Calculated properties

| Formula | Space group | System | Functional | Formation energy [eV] |
|---|---|---|---|---|
| Hf5Se7Te3 | Cm | neutral missing Te atom (site 1 of 3), 30-atom cell, from the pure elements | r2SCAN+D3(BJ) | 3.33 |
| Hf3PtS8 | - | neutral missing S atom (site 1 of 4) in a sheet, 36-atom cell, from the pure elements | PBEsol | 1.68 |